DFT results

crystal & symmetry & case & measured & method & remark & result \\
\hline
Mg2GaBiO6 & R3 & - & - & DFT (PBEsol) & - & cell volume per atom 11 Å³ per atom \\
Rb2AsF5 & I4mm & - & - & DD-PBE0 & - & calculated bandgap 9.2 eV \\
Nb5Fe & P4/mmm & +0.8% biaxial strain in the (001) plane & - & HISS & - & cell volume per atom 17 Å³ per atom \\
InGaAsBi & P$\bar{4}$m2 & - & - & DFT (PBEsol) & without LO-TO splitting & ω$_{max}$(Γ) 221 cm-1 \\
Pb$_{2}$MgGe$_{2}$S$_{5}$ & R3m & on the lattice of MgPb2Sn2S5 & - & hybrid DFT (HSE06) & - & calculated bandgap 1.5 eV \\
MgZnSn2As4 & I-4 & +2% biaxial strain in the (100) plane, other dimensions held & - & r²SCAN+D3(BJ)-ATM & - & calculated bandgap 0.5 eV \\
LaSrGe$_{4}$ & I$\bar{4}$m2 & - & - & hybrid DFT (HSE06) & - & N(E) within ~0.2 eV of E$_{F}$ 0.299 states/eV per atom \\
SnZnAg & P6$_{3}$mc & - & - & AM05 & - & N(E) within ~0.2 eV of E$_{F}$ 0.488 states/eV per atom \\
Ta$_{2}$SrSi$_{2}$C & P4/mmm & on the lattice of SrMo2Si2C & - & DFT (PBEsol) & - & N(E) within ~0.2 eV of E$_{F}$ 0.456 states/eV per atom; direction-averaged Drude plasma frequency 3.107 eV; free-carrier plasma energy in the ab plane 3.397 eV; c-axis Drude plasma frequency 2.422 eV; ρ × λ (directional average) 21.86 10⁻¹⁶ Ω m²; basal-plane ρλ 17.98 10⁻¹⁶ Ω m² \\
Al$_{2}$AgLiS$_{4}$ & I$\bar{4}$ & on the lattice of LiAgAl2Se4 & - & DFT (PBEsol) & - & frequency of the lowest Γ-point optical mode (negative values denote imaginary frequencies) 56.92 cm-1 \\
CrSi2 & Fddd & - & CrSi2 (C40, P6222): density = 4910 kg/m³, or 4.91 g/cm³ & DFT (r2SCAN) & - & cell length a 4.349 angstrom; unit cell dimension b 7.586 angstrom; c 8.412 angstrom; ρ 5.178 g cm⁻³; average nearest-neighbor distance ⟨d$_{NN}$⟩ 2.449 angstrom; mean Cr–neighbor distance (10 nearest neighbors) 2.491 angstrom \\
TaZnN$_{2}$ & P4/mmm & - & - & rMS-RPBEl & - & N(E) within ~0.2 eV of E$_{F}$ 0.201 states/eV per atom; average v$_{F}$ 8.297 10⁵ m/s \\
SnRbSb & R3m & on the lattice of RbSnAs & - & mBJ & - & calculated bandgap 1.1 eV \\
ZnHgCa$_{2}$S$_{4}$ & R3m & - & - & vdW-DF2 & - & cell volume per atom 28 Å³ per atom \\
IrGe$_{2}$ & Fm$\bar{3}$m & - & - & DFT (PBEsol) & - & frequency of the lowest Γ-point optical mode (negative values denote imaginary frequencies) 168.2 cm-1 \\
Pd$_{2}$B & Pnnm & -3.6% biaxial strain in the (100) plane & - & PET-MAD-S 1.6 (machine-learned potential) & without LO-TO splitting & ω$_{max}$(Γ) 616 cm-1 \\